monoclinic hafnium oxide (#14), Ti_Hf center, charge state +1, total spin 1/2, approximate point group C1 by r2SCAN on HSE06 geometries => total spin population on the Hf atoms -0.04 electrons, total spin population on the O atoms 1.07 electrons, total spin population on the Ti atoms -0.03 electrons
HZO (HfZrO4) (#7), Si_Hf center, polar orthorhombic phase, alternating Hf/Zr (001) layers, charge state +1, S = 1/2, approximately C1 symmetry by DD-PBE0 on HSE06 geometries => total spin population on the Hf atoms -0.02 electrons, total spin population on the O atoms 1.03 electrons, total spin population on the Si atoms 0.00 electrons, total spin population on the Zr atoms -0.01 electrons
zircon-type hafnium silicate, Si_Hf center, charge state -1, total spin 1/2, approximate point group C1 by r2SCAN on HSE06 geometries => total spin population on the Hf atoms 0.01 electrons, total spin population on the O atoms 0.34 electrons, total spin population on the Si atoms 0.64 electrons